First-principles data

orthorhombic Cd3Te2S (No. 36) (light: sun, lifetime: 1, gap: HSE06, bands: semilocal) was studied in a photovoltaic cell's simulation (drift-diffusion, with HSE06's gap and AMSET on r²SCAN's bands), where its solar cell efficiency equals 18.1 %, its Voc under sunlight equals 0.92 V, its short-circuit current density Jsc normalized to solar irradiance equals 251 mA/W and its fill factor (FF) under sunlight equals 79 %.

Within a photovoltaic cell's simulation (drift-diffusion, with HSE06's gap and AMSET on r²SCAN's bands), CaIn2P2 (P63/mmc) (light: sun, lifetime: 1, gap: HSE06, bands: semilocal) is found to have a solar cell efficiency of 10.2 %, a Voc under sunlight of 0.45 V, a short-circuit current density Jsc normalized to solar irradiance of 326 mA/W and a fill factor (FF) under sunlight of 69 %.